| formula | space group | functional | remark | E_mix (ref. LaHCl₂ and LaFCl₂, both P63/mmc) [meV atom⁻¹] |
|---|---|---|---|---|
| La₄H₃FCl₈ | No. 44 | PBEsol+D3(BJ) | doubtful: it includes the strain energy of another functional's geometry | 4.087 |